Simulation summary

Within r2SCAN+rVV10, the Zr(0001)/w-Zn0.67Mg0.33O(0001)/Zr(0001) junction in short circuit (d = 8 cation planes, chain-ordered alloy, hcp Zr electrode strained to the film, single polar domain, plane numbering starting from the interface P points away from) (remark: not checked against measurements; an interface reacted) is found to have a mean cation Bader charge q_Bader in cation plane 7 of 1.01 e and a mean cation Bader charge q_Bader in cation plane 8 of -0.11 e.
Within r2SCAN+rVV10, the short-circuited TaN(111)/wz-Al0.86B0.14N(0001)/TaN(111) heterostructure with each electrode terminated by its N plane (8-cation-plane film, zigzag-chain ordered alloy, rock-salt TaN electrodes strained in-plane to match the film, single domain, plane 1 at the interface that P points away from) (remark: not checked against measurements; an electrode reconstructed; an interface reacted) is found to have a mean cation Bader charge q_Bader in cation plane 7 of 2.36 e and a mean cation Bader charge q_Bader in cation plane 8 of 2.37 e.
a ferroelectric Pca2_1 Hf0.5Zr0.5O2(001) film sandwiched between W(110) electrodes under short-circuit conditions (8 cation monolayers, chemically ordered alloy, epitaxially strained bcc W, ideal abrupt monodomain, nonpolar reference cubic fluorite, P up from the bottom to the top electrode, single interstitial O between cation planes 6 and 7 (from the bottom), one per 79 Å² of cell area, charge-neutral, planes counted from the interface P points away from (the bottom)) was studied in r2SCAN+rVV10 (remark: not checked against measurements; the added atom left the layer that it was put in), where its mean cation Bader charge q_Bader in cation plane 7 equals 2.66 e and its mean cation Bader charge q_Bader in cation plane 8 equals 2.36 e.
Within r2SCAN+rVV10, a ferroelectric o-phase (Pca21) Hf0.5Zr0.5O2 (001) layer between two grounded O-terminated IrO2 (100) contacts (8 cation planes thick, ordered alloy, rutile IrO2 strained to fit the film, abrupt single-domain model, polarization counted from cubic fluorite, with 1/2 N added for each outermost cation at its top interface, polarized away from the top interface, planes counted from the interface that the polarization points away from) (remark: not checked against measurements; an electrode reconstructed) is found to have a mean cation Bader charge q_Bader in cation plane 7 of 2.66 e and a mean cation Bader charge q_Bader in cation plane 8 of 2.62 e.